Simulation summary

Crystal	Symmetry	System	Theory	Remark	Result
monoclinic Pd3IrGe4	C2/m	-	r2SCAN meta-GGA	-	volume 16.4 Å³/atom
orthorhombic ZrTaN2	Pmma	-	r2SCAN meta-GGA	-	density 11.07 g/cm³; mean distance to the nearest neighbour 2.240 Å; lattice constant a 5.539 Å; lattice constant b 3.059 Å; lattice constant c 5.312 Å; mean distance from the Zr site to its 6 nearest neighbours 2.246 Å
orthorhombic AgC2N3	Pnma	under 4 GPa	r2SCAN meta-GGA	-	mean electron effective mass 0.70 m_e
orthorhombic Cr6FePt5	Immm	with the lattice vectors of Cr6FeCo5	DFT (PBEsol)	doubtful: a control may not isolate what it is meant to, or may not be quite as described	density of states within about 0.4 eV of the Fermi level 1.260 states/eV per atom; spin polarisation near the Fermi level 2.40 %; largest spin moment on one atom 0.327 μB